DFT results

[r²SCAN] CuAl4 in Cmmm: volume per atom = 16 Å3/atom